First-principles data

Np4AsP3 [Im-3m] | LDA (VWN) (remark: doubtful: it includes the strain energy of another functional's geometry) | mixing enthalpy with respect to Pm-3m NpAs and Pm-3m NpP 12.74 meV per atom